Simulation summary

At the DD-PBE0 on HSE06 geometries level, interstitial hydrogen neighboring a substitutional carbon impurity in germanium (at the measured lattice, charge 0, spin 1/2, about C3v symmetry, nucleus: Ge with 4 Ge at 2.41 to 2.45 Å, 2.41 Å from the atom with the most spin, mean of 3 alike) (remark: the isotropic part lacks core polarization) shows an isotropic ⁷³Ge hyperfine coupling a of 2.59 MHz and an axial ⁷³Ge hyperfine coupling b (A∥ = a + 2b) of -0.85 MHz.